First-principles data

Q: What does transition-state theory on rev-vdW-DF2//r2SCAN+rVV10 give for tetrakis(dimethylamido)hafnium adsorbed on a full inhibitor layer of chlorotrimethylsilane (bound by SiMe3Cl → SiC3H9* + Cl*; 2.0 per nm²) on clean (110) surface of tungsten (A = 1.48 nm² per cell) (remark: not checked against measurements; the inhibitors move aside, over an unknown barrier; with estimated vibrations)?
A: The Arrhenius desorption activation energy of the intact molecule at 250 °C is 0.72 eV, the log10 of the molecular desorption rate constant in s⁻¹ at 150 °C is 10.5 and the log10 of the molecular desorption rate constant in s⁻¹ at 250 °C is 12.2.